Computed values

Compound & Symmetry & Functional & Result \\
\hline
Mg2PdO4 & Cmmm & DFT (LDA) & hole effective mass (harmonic mean over directions) 1.812 m_0 \\
tetragonal Sc2Zr2CoNiZn2 & No. 107 & DFT-PBEsol & minimum optical phonon frequency ω_min at the Γ point (imaginary modes negative) 75.95 cm⁻¹ \\